DFT results

bare Al(111), reaction F* + BF2* → BF3 (ligand's removal by a reducing agent's fragment; following BF3 → BF2* + F*; the grafted B is bonded to one Al of the surface), 1.10 nm² cell
functional: RPBE//r2SCAN+rVV10
remark: not checked against measurements; includes a rearrangement after desorption
desorption energy of the gaseous product: -0.64 eV

V_N near the Si3N4/GaN(1-100) interface, 2.5 Å into the amorphous Si3N4 from interface 2, at a site bonded to 3 Si
functional: DFT-HSE06
remark: one site in one model; this method missed its lab check
U_eff = E(q+1) + E(q−1) − 2E(q) at q = +1: 2.34 eV
U_eff = E(q+1) + E(q−1) − 2E(q) at q = 0: 0.67 eV

fluorinated m-HfO2(-111) with 18.3 F/nm², reaction Hf* + 4 F* + 4 SiH4(g) → Hf vacancy + HfH4(g) + 4 SiH3F(g) at a top Hf atom (originally bonded to 6 F; already out on the surface, 6.3 Å from its lattice site), in a rebuilt form of the surface, 1.31 nm² cell
functional: HSE06-D3(BJ)//r2SCAN+rVV10
remark: r2SCAN+rVV10 missed its lab check on which materials etch; the last uptake includes an O atom's return to its site; the surface has many rebuilt forms, and lower ones may exist; the surface is metastable, as it has a lower form
overall reaction energy per atom removed: 7.28 eV

Pd adsorbed on free-standing monolayer 1T-PtS2
functional: rev-vdW-DF2
remark: such values missed their lab check
charge-state transition level (1+/0) referenced to the VBM: 0.07 eV
charge-state transition level (1+/0) under the CBM: 1.69 eV
CTL (+1/0) w.r.t. vacuum: -6.49 eV
charge-state transition level (0/1-) referenced to the VBM: 1.94 eV
charge-state transition level (0/1-) under the CBM: -0.18 eV
CTL (0/-1) w.r.t. vacuum: -4.62 eV

SnS2/Al2Se3 heterobilayer with polar α-In2Se3-type Al2Se3, 1×1 on 1×1 cells, the polar layer strained to fit, the polar layer's dipole away from SnS2, which lies on its sixfold side
functional: optB86b-vdW
remark: not checked against measurements; sensitive to the choice of valence shells
interlayer binding energy: 20.39 meV/Å^2
spacing of the atomic planes bounding the van der Waals gap: 3.080 Å

amorphous In-Zn oxide (In:Zn = 1:2), O atom (neighbours Zn at 1.94 Å (which has 4 O), Zn at 1.98 Å (4 O), Zn at 2.00 Å (4 O), In at 2.16 Å (6 O)), defect-free, quenched sample 3
functional: r2SCAN ΔSCF
remark: not checked against measurements; a learned potential made the glass
ΔBE(O 1s) relative to the O mean in the defect-free film: 0.43 eV

monoclinic Ga2O3, C_O–Li_i pair, charge 0, spin 1/2, on the O site with 4 Ga at a mean 2.01 Å, about C1 symmetry, nucleus: Ga with 5 O at 1.89 to 2.14 Å, 1 C at 2.00 Å and 1 Li at 2.27 Å, 2.0 Å from the atom with the most spin
functional: r2SCAN on HSE06 geometries
remark: this charge is never the stable one
⁶⁹Ga quadrupole coupling constant: -50.7 MHz
∫(ρ↑ − ρ↓) dV over the atom's Voronoi cell: -0.004 electrons

4H-SiC, Mg_Si–P_C pair, 4H polytype, charge +1, spin 1, on the quasi-cubic site of C and the quasi-cubic site of Si, about Cs symmetry, nucleus: Mg with 4 C at 2.02 to 2.44 Å and 1 P at 2.36 Å, part of the defect, 2.11 Å from the atom with the most spin
functional: PBEsol on HSE06 geometries
²⁵Mg NQCC: -10.7 MHz
∫(ρ↑ − ρ↓) dV over the atom's Voronoi cell: 0.076 electrons